Formula  Symmetry  Case  Functional  Remark  Result  lab value
Al2 Mg1 Te4  R3̄m  -  PET-OMat-S+D3(BJ) (machine-learned potential)  without LO-TO splitting  highest zone-center phonon 394 cm⁻¹  -
In2 Mg1 S2 Te2  C2  -  DFT (PBEsol)  -  formation energy -0.60 eV per atom  -
Ni1 Pt1  R3̄m  on the lattice of CuNi  PBEsol+SOC  -  computed band gap 0.00 eV  unstrained Pt0.5Ni0.5 (alloy, disordered fcc, Fm-3m): band gap = 0 eV (a metal, no gap)
SrSnHgO2Cl2  Cm  -  DFT (PBEsol)  without LO-TO splitting  highest zone-center phonon 560 cm⁻¹  -
Cu2 Lu1 Mg1  Fm3̄m  -  DFT (LDA)  -  lowest optical phonon at the zone centre (negative if imaginary) 97.72 cm⁻¹  -
Cu2 Hf1 S4 Zn1  I4̄2m  -0.8% biaxial strain in the (001) plane  DFT (r2SCAN)  -  static dielectric constant 10.0  -
In2AlGaS4  I-42m  -  PET-MAD-S 1.6 (machine-learned potential)  -  formation energy -0.81 eV per atom  -
Br2 S2 Zr1  C2/m  -  HSE06+D3  -  lowest optical phonon at the zone centre (negative if imaginary) 57.78 cm⁻¹  -